First-principles data

r2SCAN+U predicts that perovskite samarium manganite has a percent expansion of the a axis for 1% volume expansion of 0.56, a percent change in lattice parameter b per 1% change in volume of 0.14 and a percentage change in lattice constant c for a volume change of 1% of 0.30.
r2SCAN meta-GGA gives Pd<sub>8</sub>Se (palladium selenide) (I4/mmm) a percent expansion of the a axis for 1% volume expansion of 0.35 and a percentage change in lattice constant c for a volume change of 1% of 0.29.
r2SCAN meta-GGA predicts that SrAl<sub>4</sub>Sb<sub>2</sub>O<sub>12</sub> (I4/m) has a percent expansion of the a axis for 1% volume expansion of 0.39 and a percentage change in lattice constant c for a volume change of 1% of 0.22.
r2SCAN meta-GGA gives SmMgIn intermetallic (P-62m) a percent expansion of the a axis for 1% volume expansion of 0.35 and a percentage change in lattice constant c for a volume change of 1% of 0.29.